Zr2Pd2InBi [I-42d, tetragonal] was studied in r²SCAN, where its formation energy equals -0.7 eV per atom.